First-principles data

With PBEsol on HSE06 geometries, we obtain for the H-C pair (Hᵢ–C_B) in zincblende boron nitride (charge +1, spin 1/2, about C3v symmetry, nucleus: B with 4 N at 1.53 to 1.57 Å, 3.0 Å from the atom with the most spin, mean of 3 alike) an isotropic ¹¹B hyperfine coupling a of -4.62 MHz, an axial ¹¹B hyperfine coupling b (A∥ = a + 2b) of 1.16 MHz, a quadrupole coupling eQVzz/h of ¹¹B of -0.34 MHz and a net spin on the atom (in its Voronoi cell) of 0.001 electrons.